DFT results

PBEsol predicts that Bi1 La1 O6 Pb1 Zr1 (R3) has an optical transition energy (median) of 6.129 eV.
MGGAC predicts that ordered Mg₀.₅Zn₀.₅S₀.₅Se₀.₅ (P6₃mc) has an optical transition energy (median) of 7.399 eV.